the transition state of the gas-phase protolysis AlH(CH3)2 + (CH3)3CNH2 → Al((CH3)3CNH)(CH3)2 + H2, singlet path by ωB97X-D3(BJ) -> d(Al–H) of the breaking bond 1.85 Å, MBO of the breaking Al–H bond 0.44, d(H–N) of the breaking bond 1.42 Å, MBO of the breaking H–N bond 0.26, incipient Al–N bond distance 1.91 Å, Mayer bond index for the forming Al-N bond 0.75